Simulation summary

1. AlTlCu2Se4 (Aem2): DFT-LDA (remark: doubtful: it includes the strain energy of another functional's geometry) E_form -0.33 eV atom⁻¹
2. Cu2PdSi (I-4m2): PET-OMat-S (machine-learned potential) E_form -0.22 eV atom⁻¹
3. NdS3 (Cmcm): BEEF-vdW E_form -1.14 eV atom⁻¹
4. ZnKP (P-6m2): hybrid DFT (HSE06) E_form -0.52 eV atom⁻¹
5. PdTa2Si2 (P4/mbm): DFT-LDA (remark: doubtful: it includes the strain energy of another functional's geometry) E_form -0.54 eV atom⁻¹
6. Pb2HFBr2 (P-4m2): hybrid DFT (HSE06) E_form -1.02 eV atom⁻¹
7. Au5Mo3 (Cmmm): DFT (PBEsol) E_form 0.29 eV atom⁻¹
8. ScBiTe (P4/nmm): hybrid DFT (HSE06) E_form -0.88 eV atom⁻¹
9. InAg2BS4 (I-4): PET-OMAD-S (machine-learned potential) E_form -0.36 eV atom⁻¹
10. Pt5Pd4Fe4 (I4/m): PET-OMat-S (machine-learned potential) E_form -0.17 eV atom⁻¹
11. Ni3Sr4Sb (Pmm2): DFT (r2SCAN) E_form -0.25 eV atom⁻¹
12. SnAl2BaO6 (R-3): DFT (r2SCAN) E_form -2.86 eV atom⁻¹
13. K3TeO4F (P-43m): hybrid DFT (HSE06) E_form -1.73 eV atom⁻¹
14. Ir2RuZr (P4/mmm): SCAN E_form -0.67 eV atom⁻¹
15. Sc2SmO4Cl (P4/mmm): SevenNet-l3i5 (machine-learned potential) E_form -3.13 eV atom⁻¹
16. BeHgP (P63/mmc): revTPSS E_form 0.08 eV atom⁻¹
17. Au2HgSiSeTe3 (P1): hybrid DFT (HSE06) (remark: doubtful: it includes the strain energy of another functional's geometry) E_form -0.09 eV atom⁻¹
18. CO2 (Pa-3): r²SCAN+D4 E_form -1.41 eV atom⁻¹
19. Ru4OsCrV6 (Immm): DFT (r2SCAN) E_form -0.30 eV atom⁻¹
20. Al7Cd2Y3 (R-3m): DFT (r2SCAN) E_form -0.40 eV atom⁻¹
21. Al4AgCo2Ir (R-3m): DFT (r2SCAN) E_form -0.44 eV atom⁻¹
22. Sn5Si2C7 (R3m): rev-vdW-DF2 E_form 0.72 eV atom⁻¹
23. Ni4Ti (R-3m): hybrid DFT (HSE06) (remark: doubtful: the cell isn't fully relaxed) E_form -0.02 eV atom⁻¹
24. CdI2-type hafnium(IV) selenide: r²SCAN+D3(BJ) E_form -1.56 eV atom⁻¹
25. NbTi5 (Amm2): DFT (r2SCAN) E_form 0.06 eV atom⁻¹
26. Zr4RuRh (P4/mmm): SCAN (remark: doubtful: it includes the strain energy of another functional's geometry) E_form -0.59 eV atom⁻¹
27. Cu2CaSiSe3Te (Ama2): DFT (r2SCAN) (remark: doubtful: it includes the strain energy of another functional's geometry) E_form -0.71 eV atom⁻¹
28. ordered AlAs0.75Sb0.25 (I212121): hybrid DFT (HSE06) E_form -0.53 eV atom⁻¹
29. Sn2Ge2SeTe3 (Pm): DFT-LDA (remark: doubtful: it includes the strain energy of another functional's geometry) E_form -0.15 eV atom⁻¹
30. Al2InNAsP (Pm): SevenNet-0 (machine-learned potential) E_form -0.37 eV atom⁻¹
31. K2ScAlF4Cl4 (I4/mmm): PET-MAD-S 1.6 (machine-learned potential) E_form -3.06 eV atom⁻¹
32. SnAuSb (P-43m): hybrid DFT (HSE06) (remark: doubtful: it includes the strain energy of another functional's geometry) E_form 0.02 eV atom⁻¹